Simulation summary

Within r2SCAN-D4/SMD//B3LYP-D4 with no outer waters, the aqueous conversion of [B(H2PO4)(OH)2] (trigonal planar, singlet, ligand bound by 1 phosphoryl O, protonated at phosphoryl O ×2) to [B(H2PO4)(OH)2(H2O)] (tetrahedral, singlet, ligand bound by 1 phosphoryl O, protonated at phosphoryl O ×2) (balanced by liquid water; ligand, in any protonation state: phosphate) (remark: not checked against measurements) is found to have a standard Gibbs energy change at 25 °C of 22.9 kJ/mol.

Within RPBE ΔSCF on r2SCAN+rVV10 geometries, a surface Ti atom (bonded to 5 N, and to C of the adsorbate; 0.1 Å below the adsorbate-free surface's top heavy atom) beside intact adsorbed (benzene)(1,3-cyclohexadiene)ruthenium on bare TiN(100) (coverage 0.86 per nm²) (remark: its lab check passed, but had no case like this; partly dissociated, with a bond stretched by over 18%; its calibration, in a metal, may not carry over) is found to have a BE(Ti 2p3/2) relative to the Fermi edge with single-line experimental calibration of 454.80 eV.

Within r2SCAN+rVV10, monoclinic (P21/c) Hf0.5Zr0.5O2 with Ge on 6.25% of the cation sites and uncompensated vacancies on 3.12% of the O sites (stress-free, one quasi-random Hf15Zr15Ge2O62 cell) is found to have an O effective coordination number of 3.4 and an average first-shell bond length of O of 2.124 angstrom.

H_i in rhombohedral BaTiO3 was studied in DD-RSH-CAM (remark: a lower state may be missing; not checked against measurements), where its FWHM at 300 K of the luminescence from hole capture by a centre of charge 0 equals 0.69 eV.

Within LAK, tetragonal LaAuAl3 [I4mm, tetragonal] (r²SCAN geometry) is found to have a vF (Fermi-surface average) of 8.25 ×10⁵ m/s.

The reaction Hf-O + CH3OH → Hf-OCH3 + H-O of one molecule with one Hf-O bond in a-HfO2 (one typical bond, r = 2.2 Å, θ(Hf–O–Hf) = 103°/144° to it, nearest neighbors of attacked Hf: 8 O, of leaving O: 3 Hf) was studied in r2SCAN on r2SCAN+rVV10 geometries (remark: the same calculation in r2SCAN+rVV10 missed its lab check on reaction energies; a learned potential made the glass; other bonds change too; the search is unsure in glasses with a metal; the attacked bond doesn't fully break), where its ΔE_rxn (vs. free molecule + empty glass, negative = favourable) equals 3.73 eV.

Within HSE06, F_i in monoclinic InGaZnO4 [P2/m, monoclinic] (Ga and Zn ordered in rows, charge +2, spin 3/2, about Cs symmetry, nucleus: In with 6 O at 2.14 to 2.25 Å, 6.61 Å from the atom with the most spin, mean of 2 alike) is found to have an atomic spin population (Voronoi partitioning) of -0.001 electrons.

CH2C(CH2)CH2O/Ru(10-11) was studied in RPBE//rev-vdW-DF2 (remark: the same calculation in rev-vdW-DF2 missed its lab check), where its formation energy (gas-phase references: CH4, H2O, H2) equals 4.59 eV.

Within r²SCAN, the (C_O–H_i) defect complex in alpha-quartz SiO2 (in the q = +1 charge state) is found to have a Bader charge of one Si atom 2.1 Å from the defect center of 3.16 e, a Bader charge of one Si atom 2.2 Å from the defect center of 3.16 e, a mean Bader charge per atom for 2 O atoms lying 2.7 Å from the defect center of -1.58 e, a mean Bader charge per atom for 2 O atoms lying 2.8 Å from the defect center of -1.60 e, a Bader charge of one O atom 2.9 Å from the defect center of -1.61 e and a mean Bader charge per atom for 3 O atoms lying 3.0 Å from the defect center of -1.60 e.

silicon (space group Fd-3m) substitutionally doped with bismuth to 3.9×10²⁰ atoms/cm³ (0.781 atomic percent) (neutral dopants in a periodic supercell, undoped r2SCAN lattice parameters, without SOC) was studied in LAK on r2SCAN geometries (remark: not checked against measurements), where its Fermi energy measured from the bottom of the conduction band equals 0.148 eV.

The reaction Hf-N + H2O → Hf-OH + H-N of one molecule with one Hf-N bond in amorphous Hf2Si2O5N2 (at one 2.17 Å bond picked as typical, with the attacked Hf bonded to 3 N and 5 O, and the leaving N to 1 Si and 3 Hf at angles of 90°, 109° and 125° to the bond, with the molecule beside it, before it reacts) was studied in r2SCAN+rVV10 (remark: a learned potential made the glass; other bonds change too), where its Bader effective charge of the Hf being attacked equals 2.54 e, its QTAIM charge of the leaving N atom equals -1.96 e, its Bader charge q of the O from the incoming molecule equals -1.36 e and its QTAIM charge of the transferred H atom equals 0.64 e.

A Zn atom (neighbours O at 1.98, 2.00 and 2.12 Å; H at 1.62 Å; nearest metal In at 3.02 Å; 1.62 Å from the defect) at an O vacancy holding one H (charge +1; as H on metal; the missing O was bonded to 3 In and 1 Zn; nearest metals In at 1.9 Å, Zn at 2.0 Å, In at 2.5 Å, In at 3.1 Å and Zn at 3.5 Å) in In-Ga-Zn oxide (amorphous, 4:2:3 metal atomic ratio) was studied in LAK on r2SCAN geometries (remark: such values missed their lab check; a learned potential made the glass), where its zinc-67 quadrupolar coupling C_Q equals 27.3 MHz and its asymmetry parameter η of the electric field gradient tensor equals 0.72.

the gas-phase dissociation GeMeCl3 → GeMeCl2 + Cl was studied in CCSD(T)//ωB97X-D3(BJ) (remark: not checked against measurements), where its bond dissociation energy D_0 equals 4.06 eV.

Within harmonic transition-state theory on rev-vdW-DF2, the elementary step PH2* → PH* + H* at the Al/Rh-terminated (110) surface of RhAl (remark: this method missed its lab check on barriers) is found to have a base-10 logarithm of the forward reaction rate constant in s⁻¹ at 200 °C of 9.9, a base-10 logarithm of the forward reaction rate constant in s⁻¹ at 300 °C of 10.5, a base-10 logarithm of the forward reaction rate constant in s⁻¹ at 400 °C of 11.0 and a log10 of the reverse rate constant in s⁻¹ at 300 °C, per site at unit coverages of 9.9.

Mg on Mo's site at the ⟨100⟩ edge dislocation in Mo [Im-3m] (Burgers vector ⟨100⟩, line along ⟨011⟩, glide plane (011), one defect per 8.9 Å of line) was studied in PBEsol, where its nearest-neighbor distance of Mg at the dislocation core equals 2.64 angstrom, its Loewdin partial charge of the magnesium atom at the dislocation core equals 1.12 e, its lowest-energy site to core center distance equals 1.3 angstrom and its excess Voronoi cell volume at its preferred segregation site in the solute-free core equals 23.7 %.

SiH3(NEt2) adsorbed on Si(100)-(2×1), with one Cl on each dimer atom (coverage 0.85 × 10¹⁴ cm⁻², molecular state) was studied in r2SCAN+rVV10, where its E_def,surf equals 0.00 eV, its ΔE_def of the adsorbate equals 0.00 eV, its interaction energy of adsorbate and substrate frozen in their adsorbed geometries equals -0.38 eV and its non-local dispersion part of the adsorption energy equals -0.27 eV.